Calculated properties

Task: estimate the r2SCAN result for F diffusion along the bcc W Σ3[1-10](111) STGB (remark: this method missed its lab check).
Answer: segregation energy referenced to the solute's lowest-energy site in bulk W (negative values favor segregation) -3.05 eV